Simulation summary

Crystal & Symmetry & System & Functional & Remark & Result \\
\hline
rhombohedral Y$_2$GaN$_3$ & R3 & - & DFT (PBEsol) & - & formation enthalpy -1.2 eV per atom \\
rhombohedral nickel titanate (NiTiO$_3$) & R3c & - & rigid-ion Morse (force field) & not the ground state & max. Γ phonon freq. (computed cell) 820.4 cm⁻¹ \\
trigonal Si$_3$C & P3m1 & $\mathrm{N_{C}}$ defect (site 1 of 3), 16.7% N & DFT (PBEsol) & - & mean density of states in a window of roughly ±0.4 eV centred on E$_F$ 0.232 states/eV per atom \\
tetragonal ZnCd$_2$F$_2$Br$_4$ & I4/mmm & - & DFT (PBEsol) & - & max. Γ phonon freq. (computed cell) 481.5 cm⁻¹ \\
NiPtF6 & R-3 & neutral Pt-on-Ni antisite, 32-atom cell & DFT (PBEsol) & - & mean outward relaxation of the nearest neighbours around the defect 0.055 Å; maximum atomic displacement in the host lattice 0.131 Å \\
LaOs2Si2 & I4/mmm & (100) surface, 4.2 Å film & WC & doubtful: it includes the strain energy of another functional's geometry & γ$_{surf}$ 2.3 J/m^2 \\
tetragonal ordered W$_{0.5}$Mo$_{0.5}$ & P4/mmm & - & DFT (PBE) & - & mean density of states in a window of roughly ±0.2 eV centred on E$_F$ 0.545 states/eV per atom \\
InGa3Al2N6 & P-4m2 & Sc substituting for In, 1 in 4 & DFT (PBE) & - & cell length a 3.229 Å; c-axis lattice parameter 13.77 Å; average nearest-neighbor distance at the 4-coordinate dopant site 2.079 Å; atomic volume change ΔΩ/Ω$_0$ -0.437 % \\
tetragonal ordered PbZr$_{0.5}$Ti$_{0.5}$O$_3$ & P4mm & $\mathrm{In_{Pb}}$ defect (site 2 of 2), 1 in 8 & MACE-MPA-0 (machine-learned potential) & - & energy of substitution 0.8 eV \\
orthorhombic Sr$_3$ZrHfTiO$_9$ & Amm2 & - & MACE-MPA-0 (machine-learned potential) & - & formation enthalpy -3.4 eV per atom \\
rhombohedral nickel bromide (NiBr$_2$) & R-3m & isolated sheet, 1 layer & r2SCAN+rVV10 & - & formation enthalpy -0.8 eV per atom \\
(010) orthorhombic FeNiB$_2$ surface & Pmn2$_1$ & 15.3 Å film & revPBE & doubtful & work function Φ 4.0 eV \\